DFT results

| Formula | Symmetry | System | Method | Remark | Result |
|---|---|---|---|---|---|
| amorphous Si3N4, surface groups: 4.3 NH2/nm² + 4.3 NH/nm² | - | H2O adsorbed on a full inhibitor layer of methanesulfonic acid (bound by MeSO3H + NH2* → CH3SO3* + NH3; 3.4 per nm²), 1.16 nm² periodic slab model | r2SCAN+rVV10 | one patch of a glass that a learned potential made; the slab has a lower form | shortest oxygen–hydrogen distance, from the molecule to the surface 1.97 Å; shortest hydrogen–oxygen distance, from the molecule to the surface 2.02 Å; q_Bader of the adsorbed molecule 0.00 e |
| Nb4C3 | Pm-3m | - | r2SCAN+rVV10//rev-vdW-DF2 | not checked against measurements; has imaginary modes | heat of formation at 298 K from harmonic phonons -0.546 eV per atom |
| gas-phase ion-pair formation e⁻ + P(NMe2) → P⁻ + NMe2⁺ + e⁻ | - | - | r2SCAN-D4//ωB97X-D3(BJ) | not checked against measurements; a ground state's spin is unsure; the ion is taken intact, though it has a lower isomer | 0 K thermochemical threshold energy 10.51 eV |
| the gas-phase reaction BiH2Ph → BiH2 + Ph | - | - | ωB97M-V//PBE0-D3(BJ) | not checked against measurements | BDE_298 240.3 kJ mol⁻¹; reaction Gibbs free energy at 298 K and 1 bar 194 kJ mol⁻¹; reaction Gibbs free energy at 500 K and 1 bar 162 kJ mol⁻¹; reaction Gibbs free energy at 700 K and 1 bar 131 kJ mol⁻¹ |
| gas-phase reaction [InMe2(SMe)]2 → 2 InMe2(SMe) | - | - | a collision-limit estimate on ωB97M(2)//PBE0-D3(BJ) | not checked against measurements | upper bound on log10(k∞/s⁻¹) at 200 °C 2.6; upper bound on log10(k∞/s⁻¹) at 300 °C 5.6; upper bound on log10(k∞/s⁻¹) at 400 °C 7.6 |
| cristobalite-like germanium diselenide | I-42d, no. 122 | Mo dopant on a Ge site (Mo(Ge)) | HSE06 | - | shortest Mo–Se separation, defect charge +1 2.34 Å; off-center displacement of Mo (charge state +1) 0.02 Å; shortest Mo–Se separation, defect charge 0 2.40 Å; off-center displacement of Mo (charge state 0) 0.01 Å; shortest Mo–Se separation, defect charge -1 2.39 Å; off-center displacement of Mo (charge state -1) 0.01 Å |
| the reaction Si3H8* → SiH3SiH2* + SiH3* on Ni/Si-terminated NiSi(111) precovered with 2.6 Si per nm² | - | 1.16 nm² cell | r2SCAN+rVV10//rev-vdW-DF2 | the same calculation in rev-vdW-DF2 missed its lab check on clean surfaces' barriers; DFT didn't follow the whole path | forward barrier Ea,fwd, referenced to the adsorbed reactant 0.52 eV; reverse Ea relative to isolated adsorbed products 1.67 eV; TS energy vs. gas-phase reactant 0.03 eV; difference in gas-referenced transition-state energy between the covered and clean surfaces (covered − clean) 0.27 eV |
| GaN (P63mc) with S on 1.39% of the N sites (6.1×10²⁰ cm⁻³) | - | periodic array of neutral dopants, at the undoped r2SCAN lattice, no spin-orbit coupling | r2SCAN | the same calculation in HSE06 missed its lab check | computed dopant-induced band-gap change ΔEg between host-derived band edges 0.014 eV |
| tetragonal ordered Ge0.25Si0.75 | P-4m2, no. 115 | Nb dopant on a Si site (Nb(Si)), ordered alloy, Wyckoff 2g, site coordination 2 Si + 2 Ge, d_avg = 2.38 Å | r2SCAN with HSE06 band edges | a charge may not be stable; such peaks were too low in GaN; this method missed its lab check on levels | PL peak position for radiative electron capture by the +1 charge state 0.33 eV |
| the reaction Mo(CO)* → Mo* + CO* on Si-terminated Mo5Si3(110) | - | - | optB88-vdW//rev-vdW-DF2 | the same calculation in rev-vdW-DF2 missed its lab check | forward barrier Ea,fwd, referenced to the adsorbed reactant 1.30 eV |
| clean Ru(0001) | - | Se atom (bonded to 3 Ru of the surface) of reacted H2Se (split into Se (on Ru) and 2 × H (on Ru)), at a coverage of 0.99/nm² | r2SCAN on r2SCAN+rVV10 geometries | other products may be lower | ground-state Bader charge of Se -0.28 e; Bader charge of Se with the core hole (hole charge included) -0.29 e; core-hole-induced increase in the adsorbate's Bader electron count (overestimates CT) 1.01 |
| gas-phase reaction RhCp(CO)(PEt3) → RhCp(CO) + PEt3 | - | - | a collision-limit estimate on CCSD(T)//PBE0-D3(BJ) | not checked against measurements; a ground state's spin is unsure | upper bound on log10(k∞/s⁻¹) at 200 °C -9.9; upper bound on log10(k∞/s⁻¹) at 300 °C -4.7; upper bound on log10(k∞/s⁻¹) at 400 °C -1.0 |
| Be-doped GaAs (F-43m, 6.9×10²⁰ cm⁻³, 3.12% of Ga sites substituted) | - | regularly spaced neutral dopants, constrained to the pristine r2SCAN cell | r2SCAN | not checked against measurements | computed lattice-strain component of ΔEg upon doping 0.070 eV |
| gas-phase reaction WO2Cl2 → WO2Cl + Cl | - | - | a collision-limit estimate on CCSD(T)//PBE0-D3(BJ) with Lindemann falloff | not checked against measurements | upper-limit log10 k (k in s⁻¹) at 300 °C with 100 Pa of N2 as bath gas -23.5 |
| bond cleavage in gaseous SiCl2(SH)⁻ yielding SiCl(SH)⁻ and a neutral Cl atom | - | - | ωB97M-V//ωB97X-D3(BJ) | not checked against measurements | energy of dissociation at 0 K 4.62 eV |
| Al(CH3)2ClI(ads) + TiI3(ads) → Ti(CH3)I3(ads) + Al(CH3)ClI(ads) on Al-terminated γ-TiAl(110) | - | - | r2SCAN+rVV10//rev-vdW-DF2 | this method puts whole depositions too far uphill; the slab's lower magnetic state isn't used | ΔEr (each adsorbed species calculated separately) -0.53 eV |